| compound | space group | case | functional | remark | surface energy γ [J m⁻²] |
|---|---|---|---|---|---|
| NbCoP | Pnma | (100) surface plane, 12.1 Å film | r2SCAN | - | 2.8 |
| Pt2PdTe6 | P-31m | (11-20) surface plane, 10.5 Å film | SevenNet-0 (machine-learned potential) | doubtful: the cell, or its vacuum, may be too small for this result | 0.2 |
| Y5InSe4 | I4/m | (110) surface plane, 12.9 Å film | MS-B86bl | doubtful: it includes the strain energy of another functional's geometry | 0.6 |
| Ga2NP | Pmc2_1 | (110) surface plane, 15.2 Å film | HISS | doubtful: it includes the strain energy of another functional's geometry | 0.8 |
| SrIn5 | Cmmm | (100) surface, 7.0 Å film | WC | doubtful: it includes the strain energy of another functional's geometry | 0.6 |
| Ag3O4 | P21/c | (010) surface, 9.2 Å film | MACE-MPA-0 (machine-learned potential) | - | 0.7 |
| YNiP2 | I-4m2 | (100) surface plane, 9.4 Å film | OFR2 | doubtful: it includes the strain energy of another functional's geometry | 1.7 |
| Pt5Cu7 | C2/m | (010) surface plane, 12.1 Å film | MEAM (force field) | - | 1.7 |
| Ti4Mo | I4/m | (100) surface, 10.7 Å film | PET-OMat-S (machine-learned potential) | - | 2.1 |
| CsPbAs | R3m | (010) surface plane, 15.3 Å film | LDA | doubtful: it includes the strain energy of another functional's geometry | 0.4 |
| WPt2Ni | I4/mmm | (100) surface plane, 9.5 Å film | HSE06 | doubtful: it includes the strain energy of another functional's geometry | 2.7 |
| BaScAuSe3 | P2_1/m | (010) surface plane, 10.2 Å film | PBEsol | - | 0.6 |
| GaAlNAs | Pmn2_1 | (100) surface plane, 13.9 Å film | HSE06 | doubtful: it includes the strain energy of another functional's geometry | 0.4 |
| Zn5SeTe4 | Cm | (010) surface plane, 6.4 Å film | r2SCAN | - | 0.3 |
| AgCd2GaS4 | I-42m | (100) surface plane, 5.7 Å film | PBEsol | - | 0.7 |
| V2Pt3Zn | P4/mmm | (110) surface, 3.8 Å film | r2SCAN | - | 2.3 |
| RbHgBr3 | C2/m | (001) surface plane, 10.2 Å film | WC | doubtful: it includes the strain energy of another functional's geometry | 0.0 |
| CoGe (cobalt monogermanide) | Pnma | (001) surface plane, 9.1 Å film | PET-OMat-S (machine-learned potential) | - | 1.6 |
| HfTi2C2N | P3m1 | (11-20) surface plane, 6.2 Å film | PET-OMat-S (machine-learned potential) | - | 3.0 |
| Pt3AuSb8 | R-3 | (0001) surface, 7.5 Å film | PET-OMat-S (machine-learned potential) | - | 1.0 |
| Y4Ag2ZnAl | R-3m | (10-10) surface plane, 5.8 Å film | BEEF-vdW | doubtful: it includes the strain energy of another functional's geometry | 1.2 |
| TiNbMo4 | Cmmm | (100) surface plane, 8.9 Å film | SG4 | doubtful: it includes the strain energy of another functional's geometry | 2.9 |
| perovskite InCrO3 | - | (100) surface plane, 5.4 Å film | r2SCAN+rVV10 | not the ground state; doubtful: it includes the strain energy of another functional's geometry | 1.9 |
| WSi3C4 | Cm | (010) surface plane, 7.7 Å film | PBEsol | - | 2.2 |